LDA predicts that Cd replacing Tl (site 1 of 2) in Tl₆SI₄ (space group No. 128) (site fraction 1/24) (remark: doubtful: it includes the strain energy of another functional's geometry) has a ΔE_sub of 1.29 eV. r²SCAN gives W replacing Hf in Hf₄ZrN₄ (space group No. 87) (site fraction 1/16) a ΔE_sub of 3.17 eV. HSE predicts that a (110)-oriented Co₂GaGe surface (space group No. 225) (4.0 Å thick layer) has a calculated electronic band gap of 0.00 eV. GGA-PBEsol predicts that a (112̄0)-oriented BaPd₂Ge surface (space group No. 194) (8.8 Å thick layer) has a surface energy γ of 0.96 J m-2. r²SCAN gives a neutral Ba vacancy in Ba2SrReO6 (space group C2/m) (30-atom cell) an average DOS within approximately ±0.4 eV of the Fermi level of 0.380 states/eV per atom. r²SCANh gives bromine(I) chloride (space group No. 63) a calculated max. energy gap near EF of 2.746 eV and a calculated occupied-unoccupied gap of 2.746 eV. LDA predicts that the neutral Cu vacancy (next to 3 Ag and 9 Cu) in Ag₃Cu₂Al₃ (space group No. 156) (32 atoms per supercell) has an average DOS within approximately ±0.4 eV of the Fermi level of 0.297 states/eV per atom. r²SCAN gives Fe replacing Ni in Co₂NiAg (space group No. 123) (site fraction 1/8) a ΔE_sub of -0.30 eV. HSE gives the (10-10) surface of BaTiV2O8 (space group P-3m1) (9.5 Å film) an average nearest-neighbor distance of 1.742 Å, a separation of the film's two opposite outermost atomic planes of 8.282 Å and a min. internuclear distance of 1.558 Å. BEEF-vdW predicts that a (110)-oriented Pt₈Pd surface (space group No. 139) (5.9 Å thick layer) has an average DOS within approximately ±0.2 eV of the Fermi level of 1.912 states/eV per atom. GGA-PBEsol gives a neutral Mn-on-vanadium antisite (site 1 of 2) in Mn₂V₃O₈ (space group No. 12) (26 atoms per supercell) (remark: doubtful: the average over energy may be far from the value at the Fermi level itself, and can even change the other way) an average DOS within approximately ±0.4 eV of the Fermi level of 0.465 states/eV per atom. r²SCAN predicts that Ni replacing Ti in B11 TiAu (space group No. 129) (site fraction 1/16) has an a-axis lattice constant of 3.320 Å, a c-axis length of 6.058 Å, an average of the 14 shortest interatomic distances from the doping site of 2.965 Å and a ΔV_atom/V_atom of -0.786 %.